First-principles data

cubic iron (Fe) [Im-3m], 1/2⟨111⟩ screw dislocation with an N interstitial, Burgers vector 1/2⟨111⟩, line along ⟨111⟩, one defect per 7.4 Å of line
functional: RPBE
remark: functionals differ widely in iron
Hirshfeld moment on the N atom in the bulk crystal: 0.04 μ_B